First-principles data

| compound | symmetry | case | functional | work function [eV] |
|---|---|---|---|---|
| Mg-Au-In compound Mg₃Au₂In | P4/mmm, #123 | (1 0 1) facet, slab thickness = 12.5 Å | r²SCAN+D3(BJ)-ATM | 3.9 |
| PdNi3GeSi | P3m1 | (11-20) surface, 7.9 Å film | HSE06 | 5.0 |
| Hf3ZrFe4 | P4/mmm | (110) surface, 11.0 Å film | r2SCAN | 4.3 |
| Y2Rh3Si | P63/mmc | (10-10) surface, 14.2 Å film | HSE06 | 3.1 |
| Sc3Ru3Ge2Si | P-62m | (10-10) surface, 17.9 Å film | r2SCAN | 4.0 |
| strontium magnesium germanide (SrMgGe₃) | Cmcm, #63 | (0 0 1) facet, slab thickness = 6.1 Å | TASK | 3.7 |
| Ca-La-Y-Ag compound CaLaYAg | P4mm, #99 | (1 1 0) facet, slab thickness = 10.2 Å | HSE06 | 2.9 |
| Mn-Co-Al compound MnCo₄Al₅ | P4/mmm, #123 | (1 1 0) facet, slab thickness = 4.0 Å | optPBE-vdW | 4.8 |